With SCAN, we obtain for tetragonal Sr₂TiNbO₆ in P4/mmm (shear strain of +0.75% between the [110] and [001] directions) a D(E) averaged from about 0.2 eV below to about 0.2 eV above EF of 0.214 states/eV per atom.

Calculations on WGe2 in I4/mmm (-1.5% uniaxial strain along [001]) with PBE+SOC yield a D(E) averaged from about 0.2 eV below to about 0.2 eV above EF of 0.241 states/eV per atom and an avg. Fermi velocity vF of 4.350 10⁵ m/s.

With DFT (LDA), we obtain for hexagonal SiC (silicon carbide) in P6₃/mmc (ε_[11-20] = +1%, uniaxial) a D(E) averaged from about 0.2 eV below to about 0.2 eV above EF of 0.114 states/eV per atom, an E_strain of 1.441 meV per atom and a uniaxial stress (+ tensile, − compressive) of 5.517 GPa.

With DFT-PBE, we obtain for B2 RuTi in Pm-3m a D(E) averaged from about 0.2 eV below to about 0.2 eV above EF of 0.255 states/eV per atom and an avg. Fermi velocity vF of 7.031 10⁵ m/s.

With DFT-PBE, we obtain for Sr2MnCoO6 in Fm-3m (-2.4% uniaxial strain along [110], other dimensions held) a D(E) averaged from about 0.2 eV below to about 0.2 eV above EF of 0.747 states/eV per atom, an electron spin polarization in an energy window around EF of -11.41 %, a maximum local spin moment of 2.707 μB, an E_strain of 6.185 meV per atom and a uniaxial stress (+ tensile, − compressive) of -6.778 GPa.

With DFT-PBE, we obtain for tetragonal ZrTiC₂ in P4/mmm a D(E) averaged from about 0.2 eV below to about 0.2 eV above EF of 0.157 states/eV per atom, an avg. Fermi velocity vF of 5.013 10⁵ m/s, a directionally averaged bare plasma frequency of 3.271 eV, a ħω_p,ab of 3.242 eV, a ħω_p,c of 3.328 eV and a bulk resistivity × MFP, directional mean of 27.14 10⁻¹⁶ Ω m².

Calculations on tetragonal Th₂Zn in I4/mcm with DFT-PBEsol (remark: doubtful) yield a D(E) averaged from about 0.2 eV below to about 0.2 eV above EF of 1.115 states/eV per atom.

Calculations on TaAl2 in Fm-3m with DFT (r2SCAN) yield a D(E) averaged from about 0.2 eV below to about 0.2 eV above EF of 0.951 states/eV per atom and an avg. Fermi velocity vF of 3.801 10⁵ m/s.